Simulation summary

With r²SCAN, we obtain for Ba2ScCrN4 [P-1, no. 2] a ρ of 5.30 g/cc, a signed distance to the hull of all other phases (positive above) of 78 meV per atom, a crystal binding energy relative to isolated atoms of 5.09 eV per atom and a density of states at the Fermi energy of 0.13 per eV per atom. With r2SCAN+U, we obtain for SrBiCoSbO6 [R3] a computed electronic band gap of 2.82 eV. Calculations on NdNi2SbO6 [Pnma, no. 62] with r2SCAN+U+rVV10 yield a ρ of 6.93 g/cc and a signed distance to the hull of all other phases (positive above) of -17 meV per atom. Calculations on Sc2RhO5 [Cmcm] with r²SCAN yield a formation energy from the elements of -2.62 eV per atom. With r²SCAN, we obtain for the (001) CsSrI3 surface [Cmcm, no. 63] an E_surf of 0.19 J/m². Calculations on Cu2Ni2O5 [C2/c, no. 15] with r2SCAN+U yield a V/N of 10.4 Å³/atom. With r²SCAN, we obtain for Sr5P2O2 [Pbam, no. 55] a formation energy from the elements of -2.01 eV per atom. With r²SCAN, we obtain for La5YGe4 [Cc, no. 9] a V/N of 30.0 Å³/atom. With r2SCAN+rVV10, we obtain for LaP2O6F [P-1, no. 2] a V/N of 13.2 Å³/atom. With r²SCAN, we obtain for ScZrN [P3m1, no. 156] a formation energy from the elements of -1.44 eV per atom. Calculations on Ti6Cr6Ge3SiSb2 [P-6, no. 174] with r²SCAN yield a total magnetic moment per atom of 0.60 μB/atom. Calculations on Gd2ZrO5 [Cmcm, no. 63] with r²SCAN yield a shear modulus G of 44 GPa and a Young modulus of 120 GPa. With r²SCAN, we obtain for HfNb2Fe6Sn3 [Immm, no. 71] a K_0 of 142 GPa. With r²SCAN, we obtain for In2Sn3Si2 [P1, no. 1] a total magnetic moment per atom of 0.00 μB/atom. With r²SCAN, we obtain for NaCoTaS3 [P3m1, no. 156] a ρ of 5.62 g/cc, a signed distance to the hull of all other phases (positive above) of 57 meV per atom and a crystal binding energy relative to isolated atoms of 4.82 eV per atom. Calculations on Au2WSiTe5 [P-4m2, no. 115] with r2SCAN+rVV10 yield a total magnetic moment per atom of 0.00 μB/atom. Calculations on ScTi3N5 [Cm, no. 8] with r2SCAN+rVV10 yield a formation energy from the elements of -1.82 eV per atom. With r²SCAN, we obtain for VN [I4/mmm] a total magnetic moment per atom of 0.00 μB/atom. With r²SCAN, we obtain for Cr6CN3 [R3, no. 146] a total magnetic moment per atom of 0.00 μB/atom. With r²SCAN, we obtain for Cd2Ru2O7 [Fd-3m] a max. atomic moment of 1.34 μ_B, a μ_0M of 0.00 T and an energy by which FM order is favored over the best competing order of -128.7 meV per magnetic atom. With r2SCAN+U, we obtain for NaTlRhMo2O3(PO4)3 [P1, no. 1] a ρ of 4.70 g/cc. With r2SCAN+U, we obtain for CoMnBO5 [P-1, no. 2] a computed electronic band gap of 1.61 eV. Calculations on Mn23Si6 [Fm-3m, no. 225] (double counting: fixed, bands: pbesol, kelvin: 600) with PBEsol+DMFT at 600 K with a fixed double counting yield a proportion of states on the magnetic ions at the poorer edge of the DMFT band gap, defined as 0 if the gap is absent or set by a broad band of 0.00 % and a mean long-time local moment on manganese in dynamical mean-field theory of 2.25 μ_B. Calculations on SrNdCrRuO6 [P2_1, no. 4] (transition: Néel) with HSE06 fit to orders yield a mean-field Néel temperature T_N from HSE06 energy mapping of 380 K, a Curie-Weiss temperature from HSE06 energy mapping of -448 K, a magnon bandwidth from HSE06 energy mapping of 87 meV and a spin-wave velocity v_sw from exchange constants fitted to magnetic orders in HSE06 of 34.0 km/s.